AgV2Cl8 (space group C2/m); DFT-HSE06; sizes of the largest moments within atomic spheres (V) 1.36 μB
YCuSnSe3 (space group P21/m, No. 11); r²SCAN shifted to the HSE06 gap; refractive index at 589 nm (along b) 3.33; refractive index at 589 nm (at 5° from a) 3.38; refractive index at 589 nm (nearly perpendicular to the ab plane) 3.42
RbNaBeCl4 (space group P21/m); r²SCAN+rVV10; energy above hull 5 meV/atom; cohesive energy 3.64 eV/atom; density 2.53 g/cm³
Mg3CuAg2In3 (space group P-62m, No. 189); DFT-r2SCAN; permittivity at 633 nm (ε1) -15; permittivity at 633 nm (ε2) 33
La3MnFe8 (space group R3m, No. 160); DFT-r2SCAN; states at the Fermi level 0.69 per eV per atom
Nd4V5Si4O22 (space group P-1, No. 2); r²SCAN+U; elastic constant (C11) 275 GPa; elastic constant (C12) 120 GPa; elastic constant (C13) 93.9 GPa; elastic constant (C22) 253 GPa; elastic constant (C23) 115 GPa; elastic constant (C33) 322 GPa
La5CoIn (space group P4/mmm, No. 123); DFT-r2SCAN; mean Bader basin volume (La) 28.7 Å³; mean Bader basin volume (Co) 27.1 Å³; mean Bader basin volume (In) 42.2 Å³
AgMnP2O7 (space group P21/c, No. 14); r²SCAN+U; elastic constant (C11) 135 GPa; elastic constant (C12) 56.5 GPa; elastic constant (C13) 60.9 GPa; elastic constant (C22) 96.0 GPa; elastic constant (C23) 53.7 GPa; elastic constant (C33) 150 GPa
RbTlFe2Cl8 (space group C2/m); r²SCAN+U+rVV10; mean spins with what they induce (Fe) 5 μB
C17H14Cu2I2NP (space group P-1, No. 2); r²SCAN+rVV10; electron density of states mass 3.7 m_e; effective density of conduction states at 300 K 1.8e+20 per cm³; distance to the next conduction band 0.13 eV; hole mass 7.9 m_e; hole density of states mass 8.8 m_e; effective density of valence states at 300 K 6.5e+20 per cm³
TiSbSe3 (space group Pnma, No. 62); r²SCAN+rVV10; magnetisation 0.095 T; spin polarisation at Fermi level 100 %
Ir4GeSi3 (space group Pm, No. 6); DFT-r2SCAN; electrons per atom (filled shells, Si 3p) 2.7; band centre from the Fermi level (filled shells, Si 3p) -4.55 eV